Simulation summary

crystal  symmetry  method  result
monoclinic Ge₃Te₂Se  #12  r2SCAN+rVV10  mean atomic volume 24.7 Å^3/atom
BiCu2O3  C2/m  r2SCAN+U  calculated insulating-spin bandgap 1.48 eV